Simulation summary

## BrCl<sub>2</sub>CsSr [No. 132]
r2SCAN+rVV10 results
density: 3.36 g/cm³
cohesive energy: 3.91 eV/atom